First-principles data

[r2SCAN meta-GGA] rhombohedral C5 Mo2 Si2 Ti1 (R3m), neutral missing Si atom (site 1 of 2), 40-site supercell: mean outward relaxation of the nearest neighbours around the defect = 0.402 Å, maximum displacement of a host atom from its unrelaxed position = 0.486 Å